Calculations on BiSbTe (P4/nmm) with r2SCAN yield an electronic density of states near the Fermi level (within about 0.2 eV) of 0.366 states/eV per atom. Calculations on Sr2TiNbO6 (C2/m) with PBEsol yield a min. optical phonon freq. at Γ (imag. as negative) of 34.59 cm-1. With MACE-MPA-0 (machine-learned potential), we obtain for TiCr2NbO8 (C222) (pressure: 1.5 GPa) an average volume per atom of 12 Å³/atom. Calculations on VMoF6 (P4/mmm) (ordering with P4/mmm symmetry, 67% of pairs unlike) with r2SCAN (remark: doubtful: it includes the strain energy of another functional's geometry) yield a total energy with respect to the Fm-3m-ordered phase of -281.2 meV per atom.